Simulation summary

r2SCAN gives an O atom (bonded to 2 In, 1 Ga and 1 Zn; 3.18 Å from the defect) at interstitial H (charge -1; as H on metal; nearest metals In at 1.9 Å, In at 1.9 Å, Ga at 3.2 Å, Ga at 3.3 Å and Ga at 3.3 Å) in amorphous In-Ga-Zn oxide (In:Ga:Zn = 3:1:1) (remark: not checked against measurements; a learned potential made the glass; usually not the lowest form at this charge; without the cell's charged background, about 0.2 eV higher per unit of positive charge; with the core hole its sign may differ) an O 1s XPS binding energy shift (initial-state approximation) referenced to the mean of all O sites in the defect-free film of 0.61 eV and an O 1s BE shift (initial state only, same atom, defective minus pristine) of -0.07 eV.
optB86b-vdW on r2SCAN geometries predicts that Pt migration by the vacancy mechanism in Pd2Si (P-62m) (on Pd's site, paired with a vacancy of Pd) (remark: not checked against measurements) has a solute–vacancy binding energy (positive = attractive) of 0.15 eV.
r2SCAN with HSE06 band edges + a hydrogenic model with r2SCAN's band mass predicts that interstitial Cu in MgZnO2 (Pmc21) (an ordered alloy, in the growth that favours it most, with chemical potentials relative to the elements of 0 eV for Cu) (remark: a lower state may be missing; not checked against measurements) has an energy of formation for net charge 0 with the electron chemical potential at the VBM of 3.98 eV.
r2SCAN+rVV10 gives AsH3/hexagonal La2O3(0001) (clean) (molecularly adsorbed at 0.83 per nm²) a surface deformation energy of 0.01 eV, an E_def(adsorbate) of 0.01 eV, an interaction energy of the deformed adsorbate and surface of -0.38 eV, a nonlocal correlation contribution to the adsorption energy (dispersion) of -0.16 eV, a change in zero-point energy upon adsorption of 0.04 eV and a largest harmonic wavenumber of the adsorbed species of 2218 cm⁻¹.
HSE06 on r2SCAN geometries gives a Ga atom (bonded to 4 O; 3.76 Å from the defect) at interstitial H (charge -1; as H on metal; nearest metals Ga at 1.6 Å, Zn at 2.0 Å, Ga at 3.1 Å, Zn at 3.1 Å and Zn at 3.2 Å) in amorphous Ga-Zn oxide (Ga:Zn = 5:1) (remark: such values missed their lab check; a learned potential made the glass; usually not the lowest form at this charge; includes a lasting rearrangement of the glass) a ⁷¹Ga quadrupole coupling constant (C_Q) of -31.2 MHz.
r2SCAN + T-matrix and Boltzmann transport predicts that a P interstitial defect in β-N4Si3 (charge state +2, 1 unpaired electron, free-carrier scattering neglected, defect concentration 1×10²⁰ cm⁻³, directionally averaged) (remark: this method missed its lab check on dopants that give free carriers; the defect's scattering is probably a little low; leaves out scattering by the defect's spin or reorientation; this method makes the pure crystal's conductivity far too high) has a LTC at 300 K with the defect modelled as massless and altering only the interatomic force constants of 126 W/m-K.
LAK + Landauer transport gives tungsten at the symmetric [1-10] tilt boundary Σ3 (112) of fcc copper (Cu-site substitution, solute areal density 1.6 nm⁻²) (remark: the same calculation in r2SCAN missed its lab check on pure metals' clean boundaries; may not be converged) an impurity-induced excess boundary resistance (resistance × area) of 0.579 fΩ m², a specific resistance (resistance × area) of 0.688 fΩ m², a 1 − T̄ (T̄ = mean electron transmission probability) of 43.6 % and a Landauer conductance per unit cross-sectional area of 0.6333 ×10¹⁵ S/m².
HSE06 gives a Ge dangling bond (backed by two Si and one Ge) near the interface of SiO2 on relaxed Si0.5Ge0.5(001) (1.4 Å into the Si0.5Ge0.5 from interface 1, total charge 0, reaction: Ge• + H2O → Ge-OH + H) (remark: one path at one site in one model; the released atom ends up bonded, not free; not checked against measurements) a relative energy of the initial state (zero: separated neutral dangling bond and H2O gas molecule) of 0.20 eV, a saddle-point energy relative to the neutral dangling bond and H2O at infinite separation of 1.83 eV and a final-state energy on the reaction path, measured from the unreacted neutral dangling bond and isolated H2O of 1.01 eV.
LDA gives antipolar orthorhombic (Pbca) Hf0.5Zr0.5O2 with Y on 12.5% of the cation sites and compensating vacancies on 3.12% of the O sites (clamped to the polar phase's (001) plane at 0% biaxial strain, in its own lowest orientation, one quasi-random Hf14Zr14Y4O62 cell) (remark: not checked against measurements) a shortest pseudocubic lattice parameter of 5.036 Å, a pseudocubic lattice parameter b_pc, with a_pc ≤ b_pc ≤ c_pc of 5.072 Å and a max(a_pc, b_pc, c_pc) of 5.195 Å.
binary-encounter-Bethe (BEB) theory on G0W0 levels//ωB97X-D3(BJ) predicts that gaseous TeCl(OtBu) (name: (tert-butoxo)chlorotellurium) (remark: not checked against measurements) has a total EI cross section (10 eV) of 0.531 Å², a total EI cross section (12 eV) of 1.30 Å², a total EI cross section (15 eV) of 3.76 Å², a total EI cross section (20 eV) of 8.74 Å², a total EI cross section (30 eV) of 15.7 Å² and a total EI cross section (50 eV) of 21.0 Å².
PBEsol on HSE06 geometries predicts that the Ca–Ti complex (Ca_Al–Ti_Al) in wurtzite AlN (P63mc) (charge +1, spin 1/2, about C1 symmetry, nucleus: N with 4 Al at 1.85 to 1.90 Å, 2.77 Å from the atom with the most spin) has an a_iso(¹⁴N) of 2.17 MHz, an axial part b of the ¹⁴N hyperfine interaction (A∥ = a_iso + 2b) of 4.10 MHz, an e²Qq/h (¹⁴N) of -0.12 MHz and a ∫(ρ↑ − ρ↓) dV over the atom's Voronoi cell of 0.076 electrons.
PBEsol on HSE06 geometries gives an O vacancy with added F (charge +1; 6.4 Å into the amorphous InGaZnO4 from the interface; nearest its centre are F at 0.0 Å, Ga at 1.9 Å and In at 2.2 Å) in a stack of amorphous InGaZnO4 capped with amorphous SiO2 (remark: atoms' shifts narrowly missed their lab check; one small model of the interface) a defect-induced initial-state O 1s CLS of a single atom at 3.4 Å from the centre of the defect of 0.23 eV, a defect-induced initial-state Zn 2p CLS of a single atom at 3.5 Å from the centre of the defect of 0.27 eV and a defect-induced initial-state O 1s CLS of a single atom at 3.6 Å from the centre of the defect of 0.24 eV.